Simulation summary

r²SCAN+rVV10 gives one H2 molecule in hydrogenated amorphous carbon (a-C:H) with 36% H (modelled as C96H54) (at one cell's bottleneck, centred 1.87 Å from the nearest atom of the undisturbed glass, closest contact H to H 1.81 Å, at the transition state) (remark: the glass is a bond-switching model) a highest harmonic frequency of the guest (host atoms fixed) of 4410 1/cm, a 2nd highest harmonic normal-mode frequency of the gas species with the glass network fixed of 680 1/cm, a guest harm. vib. freq. (3rd highest, glass fixed) of 490 1/cm, a 4th highest harmonic normal-mode frequency of the gas species with the glass network fixed of 350 1/cm and a 5th highest harmonic normal-mode frequency of the gas species with the glass network fixed of 190 1/cm. BEEF-vdW on rescaled rev-vdW-DF2 geometries predicts that outward diffusion of H at the Si-terminated PtSi(011) surface (axes b < a < c, 1.3 H atoms/nm², from its most stable site up to 2.37 Å deep to that on the surface) (remark: not checked against measurements; a host atom moved far off its site) has an overall activation energy (no ZPE) of 0.50 eV. rev-vdW-DF2//r²SCAN+rVV10 predicts that MoCl5 adsorbed on a full inhibitor layer of dichlorodimethylsilane (bound by SiMe2Cl2 + H* → SiC2H6Cl* + HCl; 3.6 per nm²), less one molecule per cell, on amorphous Al2O3 surface bearing 7.2 OH groups per nm² (1.11 nm² of surface per supercell) (remark: not checked against measurements; one patch of a glass that a learned potential made; the slab has a lower form) has a molecular ΔE_ads (negative for binding) of -0.56 eV. r²SCAN-D4//ωB97X-D3(BJ) predicts that the gas-phase dissociation InCl(OH) → In(OH) + Cl (remark: not checked against measurements) has a ΔE_diss(0 K) of 2.21 eV. PBEsol on rescaled r²SCAN geometries gives a free-standing 1.26 nm diameter [100] nanowire of Mo in Im-3m (25 atoms per repeat, 300 K, current along the wire) (remark: not checked against measurements) a G_ball (ΔE_F = -0.2 eV) of 22.5 G₀, a G_ball (ΔE_F = -0.1 eV) of 22.2 G₀, a G_ball (ΔE_F = +0.1 eV) of 19.7 G₀ and a G_ball (ΔE_F = +0.2 eV) of 18.5 G₀. r2SCAN predicts that the (-212) twin boundary in monoclinic HfO2 (remark: not checked against measurements; the cut leaves faces that lie above the crystal's plain ones; may depend on the cell's size) has a W_sep (work of separation) of 2.01 J/m^2. r²SCAN+rVV10 gives the reaction O-SiH(NMe2)2* + OH → O-Si(NMe2)2* + H2O (hydrogen abstraction by a radical; following O-H* + SiH(NMe2)3 → O-SiH(NMe2)2* + HNMe2; the grafted Si is bonded to one O of the surface) on α-cristobalite SiO2(101) slab with 4.9 single Si–OH groups per square nanometer of surface (simulation box cross-sectional area: 1.63 nm2) an E_HOMO − E_vac of the slab before the reaction step of -5.45 eV, an E_LUMO of the slab vs. vacuum (before the step) of -1.02 eV, a slab HOMO energy vs. vacuum after reaction (any gas-phase product removed) of -4.43 eV and a lowest unoccupied orbital energy of the slab on the vacuum scale after the step, once any gaseous product has left of -2.25 eV. LAK on r²SCAN geometries predicts that an In atom (bonded to 5 O at 2.03 to 2.18 Å) in a-InGaZnO4 (low density, 5.24 g/cc) (quenched sample no. 4, free of defects) (remark: such values missed their lab check, which had only other elements; a learned potential made the glass) has a ¹¹⁵In C_Q of -167 MHz. r²SCAN on r²SCAN+rVV10 geometries predicts that the N-site O impurity paired with one Al vacancy at the (10-10) wall between 180° domains in wurtzite AlN (IDB* (zigzag) domain wall, total defect charge q = -2, defect at x, y, z = (0.333, 0.667, 0) and (0.333, 0.667, -0.5) in the non-polar parent phase cell, one per 93 Å² of wall area, no bowing or kinks during wall motion) (remark: not checked against measurements) has a barrier to domain-wall motion in the defect-free reference, same wall area of 3.110 eV. HSE06 on r²SCAN+rVV10 geometries gives a free-standing (100) slab of polar orthorhombic (Pca21) ZrO2 with 6 cation layers (polar axis: c, surface substitution: one O by 2 F, substitutions per face: 2, cell area: 26 Å²) (remark: not checked against measurements; the k-mesh can miss a band edge) an ionisation energy I (mean of top and bottom faces) of 10.35 eV, a mean electron affinity of the two faces of 4.68 eV and a calculated band-gap energy (counting any surface states) of 5.67 eV. B2GP-PLYP-D3(BJ)//ωB97X-D3(BJ) gives the gas-phase dissociative electron attachment e⁻ + WOCl4(OMe2) → WOCl3(OMe2) + Cl⁻ (remark: not checked against measurements) a thermodynamic energy threshold E_thr at 0 K of -0.77 eV. ωB97M-V/SMD//B3LYP-D4 with no outer waters gives [RuF2(OH)(H2O)3] dissolved in water (octahedral, one unpaired electron) an IAO charge on Ru of 1.41 e, a mean partial charge per fluorine ligand in the intrinsic atomic orbital basis of -0.71 e, a mean IAO partial charge on the H₂O ligands of 0.18 e, a net IAO charge on coordinated hydroxide of -0.53 e, an IAO partial charge of the most positively charged hydrogen atom of 0.439 e and a Ru spin population of 0.86. PW6B95-D3(BJ)//ωB97X-D3(BJ) gives the gas-phase reaction Zr(N(CH3)2)4 + cyclo[OSiH2OSiH2] → Zr(OSiH2OSiH2N(CH3)2)(N(CH3)2)3 (second reactant: a molecular model of a siloxane ring of two Si; surface modeled: silica) (remark: not checked against measurements; the new group bends back onto the metal, which a surface may not allow) a reaction enthalpy ΔH_r (298 K) of -195.4 kJ mol⁻¹. r²SCAN+rVV10 predicts that the band of the Si-H stretch of SiH2 bonded to two Si (the lower in wavenumber of 2 such; one mode per cell) at the reacting site before the step Cl* + H* → HCl(g) (with both atoms from the first of two neighbouring top atoms that aren't dimerised (SiH-Cl and SiH-H); each site atom also has an outer H) on H/Si(001)-(2×1) (fully covered apart from the reacting sites) (computational cell 2.4 nm² in area) has a harmonic vibrational wavenumber ν̃ of 2165 1/cm, an anharmonic frequency (Morse estimate) of 2086 1/cm and an ω_harm (D in place of H) of 1553 1/cm. r2SCAN predicts that substitutional B on the As site in zincblende GaAs in F-43m, #216 (charge state -2) has a B displacement from the ideal lattice site of 0.01 angstrom. one-shot HSE06 on r²SCAN+rVV10 orbitals and geometries gives a substrate-free Hf0.5Zr0.5O2 film 6 cation layers thick, cut parallel to the (100) plane of the monoclinic P21/c crystal (alternating Hf and Zr planes, 2×1 supercell, clean surfaces) (remark: not checked against measurements; the k-mesh can miss a band edge) an E_ea relative to the bulk conduction-band edge (mean of both sides) of 3.12 eV. r²SCAN+rVV10 gives BaZrO3 (perovskite, 8 f.u. cell, 2 Ca in place of Ba) (disorder modeled by one quasirandom supercell at zero stress) (remark: not checked against measurements; the perovskite cell's tilts and polarity may come from its cation order) a ΔE vs. 0.75 BaZrO3 (perovskite) + 0.25 CaZrO3 (perovskite) of 170.0 meV per formula unit. r2SCAN predicts that an In atom (neighbours O at 2.13, 2.14, 2.18, 2.22 and 2.29 Å; H at 1.91 Å; nearest metal Zn at 3.09 Å; 1.91 Å from the defect) at an O vacancy holding one H (charge +1; as H on metal; the missing O was bonded to 3 In; nearest metals In at 2.0 Å, In at 2.1 Å, In at 2.2 Å, In at 3.2 Å and Ga at 3.6 Å) in amorphous In-Ga-Zn oxide (In:Ga:Zn = 3:1:1) (remark: not checked against measurements; a learned potential made the glass; without the cell's charged background, about 0.2 eV higher per unit of positive charge; with the core hole its sign may differ) has an initial-state In 1s core-level shift (CLS) from the mean In binding energy in the defect-free film of 0.23 eV and an In 1s binding energy shift in the initial-state approximation, relative to the same atom without the defect of 0.66 eV. r²SCAN+rVV10//rev-vdW-DF2 gives the reaction Ru(dmpd)2* + O* → Ru(CH3C(CH)CHC(CH2)CH3)(dmpd)* + OH* on Ru(10-15) (dmpd: 2,4-dimethylpentadienyl) (remark: the same calculation in rev-vdW-DF2 missed its lab check; a much lower path may exist) an E_TS − E_IS, with the reactants adsorbed separately as the initial state of 1.60 eV. detailed balance with unit sticking on RPBE//rev-vdW-DF2 predicts that MoF6 adsorbed on Mo/Si-terminated tetragonal MoSi2(110) (remark: the same calculation in rev-vdW-DF2 missed its lab check on binding energies) has a log₁₀ of the desorption rate coefficient in s⁻¹ at 200 °C of 3.9, a log₁₀ of the desorption rate coefficient in s⁻¹ at 300 °C of 5.8 and a log₁₀ of the desorption rate coefficient in s⁻¹ at 400 °C of 7.1. HSE06 gives a Na interstitial in Ca1 F2 in Fm-3m, #225 (remark: a lower state may be missing; the carriers may be the host's own; a further charge may be stable; this method missed its lab check) a highest stable charge state of 1 e and a q_min (lowest stable charge state) of 0.00 e. scalar-relativistic PBE0 gives an isolated neutral Fe–Ge atom pair (lowest-energy electronic solution found, vs. two non-interacting atoms) (remark: not checked against measurements) a potential energy of interaction with the atoms 2 Å apart of -1.489 eV. ωB97X-D3(BJ) gives gaseous RuF5⁺ (triplet, cation of: ruthenium pentafluoride) a Hirshfeld charge of the ruthenium atom of 1.24 e, a least positive fluorine partial atomic charge (Hirshfeld) of -0.11 e, a maximum F partial atomic charge (Hirshfeld) of -0.01 e, a spin population (Hirshfeld) of the ruthenium atom of 1.27, a least positive Hirshfeld spin population of any fluorine atom of 0.04 and a highest fluorine atomic spin population (Hirshfeld) of 0.30. HSE06 predicts that nitrogen incorporated in place of oxygen in an amorphous Ga-Zn-O network (Ga-to-Zn ratio of 1 to 5) (parent site O, CN = 3: Ga 1.80 Å, Zn 1.89 Å, Zn 1.98 Å, Fermi level: CBM, references: ½N2, ½O2) (remark: a learned potential made the glass; not checked against measurements, and a related check on crystals missed; a single hole may be bound too weakly; one site in one model) has a formation energy in charge state 0 of 4.48 eV. PBE0-D3(BJ)//ωB97X-D3(BJ) gives the reaction MoCl4Br(g) → MoCl3Br(g) + Cl(g) (remark: not checked against measurements) a ΔE_diss(0 K) of 1.86 eV. LAK + Boltzmann transport with a constant mean free path predicts that LiLaBi2 in P4/nmm (r2SCAN structure) (remark: the same calculation in r2SCAN missed its lab check; without dispersion, so weakly bound layers or chains may lie too far apart; so anisotropic that a polycrystal's value can lie far from the mean) has a weak-field ordinary Hall coefficient at 295 K with the magnetic field along the a axis of 1.40 ×10⁻¹⁰ m³/C, an ordinary Hall resistivity per unit field ρ_H/B at 295 K for weak B along c (negative for electron-like conduction) of 5.76 ×10⁻¹⁰ m³/C and an ordinary ⟨R_H⟩ (295 K, B → 0, orientation average) of 2.85 ×10⁻¹⁰ m³/C. optB88-vdW//rev-vdW-DF2 gives the reaction Al(CH3)2* + CoCl2* → Al(CH3)2Cl* + CoCl* on Al/Co-terminated CoAl(110) (remark: the same calculation in rev-vdW-DF2 missed its lab check; the saddle has no imaginary mode on a rigid slab; close to its periodic image, so may depend on the cell's size; a lower path, on which other bonds change too, may exist; the barrier may be too low, as DFT didn't follow the whole path) an E_TS − E_IS, with the reactants adsorbed separately as the initial state of 0.30 eV. rev-vdW-DF2 gives SiH3(ads) on clean Co(0001) (associative (non-dissociative) adsorption at 1.19 nm⁻²) a shortest Si-Co bond length between adsorbate and surface of 2.23 angstrom. r²SCAN-D4//ωB97X-D3(BJ) gives the gas-phase dissociative electron attachment e⁻ + HNsBu2 → CH3CH2CH(CH3)NHC(CH3)CH2CH3 + H⁻ (parent molecule: di-sec-butylamine) (remark: not checked against measurements) a thermodynamic energy threshold E_thr at 0 K of 2.89 eV. PBEsol on r²SCAN+rVV10 geometries gives perovskite SrTiO3 with 1 Al for Ti and 1 interstitial H in 8 formula units (lowest arrangement found, stress-free, space group P1, pseudocubic axes a ≤ b ≤ c) (remark: this method missed its lab check) a clamped-ion permittivity ε_∞,a of 5.80, a b-axis optical permittivity of 5.67 and a c-axis electronic dielectric constant of 5.88. PBEsol gives polar orthorhombic (Pca21) HfO2 with Al on 6.25% of the cation sites, Ce on 3.12% of the cation sites and compensating vacancies on 1.56% of the O sites (stress-free, one quasi-random Hf29Al2CeO63 cell, uniform polarization reversal with the polar and spacer layers swapping roles) (remark: not checked against measurements; another path to the same state is lower) a polarization reversal barrier of 75.1 meV per formula unit. HSE06 on r²SCAN geometries gives an O atom (bonded to 3 Ga; 2.82 Å from the defect) at interstitial H (charge -1; as H on metal; nearest metals Zn at 1.6 Å, Ga at 2.2 Å, Ga at 2.4 Å, Ga at 2.9 Å and Ga at 3.0 Å) in amorphous gallium zinc oxide with an atomic Ga:Zn ratio of 1:1 (remark: such values missed their lab check; a learned potential made the glass; usually not the lowest form at this charge) a ¹⁷O quadrupolar coupling constant C_Q of 6.49 MHz.